Computed values

1. film of HfO2 on SiO2-covered Si(110), Hf atom (bonded to 6 O at 1.95 to 2.33 Å; 3.3 Å from the defect's centre; 3.3 Å into the amorphous HfO2 from the SiO2/HfO2 interface nearest the channel's lower face) at an O vacancy (charge 0; 4.8 Å into the amorphous HfO2 from the SiO2/HfO2 interface nearest the channel's upper face) in a stack: PBEsol ΔSCF on HSE06 geometries (remark: atoms' shifts narrowly missed their lab check; one small model of the interface; without the defect, a final state kept from drawing electrons into an empty level; a final state kept from drawing electrons into an empty level; the frozen core made Hf's shifts 21% too large in test molecules) defect-induced shift in the Hf 4f binding energy of the same atom -0.14 eV, initial-state component of the Hf 4f CLS vs. the same atom in the defect-free cell 0.02 eV, Hf 4f chemical shift due to final-state effects, relative to the same atom in the defect-free system -0.16 eV
2. m-phase HfO2(001) on an amorphous SiO2 layer, Hf atom (bonded to 5 O at 2.07 to 2.31 Å and 1 Hf at 3.16 Å; 1.8 Å from the defect's centre; 1.6 Å into the monoclinic HfO2 from the interface) at an O vacancy (charge -1; spin moment 1 μB; 0.8 Å into the monoclinic HfO2 from the interface) in a stack: PBEsol ΔSCF on HSE06 geometries (remark: atoms' shifts narrowly missed their lab check; one small model of the interface; the mean of any spin-split line; the frozen core made Hf's shifts 21% too large in test molecules) defect-induced shift in the Hf 4f binding energy of the same atom -1.14 eV